Computed values

* (001)-oriented tetragonal BaTiO3 film (P4mm) sandwiched between shorted oxygen-terminated RuO2(110) electrodes, 11 cation planes thick, ending in BaO, rutile RuO2 strained to fit the film, single domain, at the interface that the polarization points toward: r2SCAN+rVV10 (remark: not checked against measurements; an interface reacted) density of atomic contacts across the interface between film-side Ba and electrode-side Ru 16.5 per nm², shortest contact distance between film Ba and electrode Ru atoms 3.31 Å, avg. contact length, film Ba to electrode Ru 3.82 Å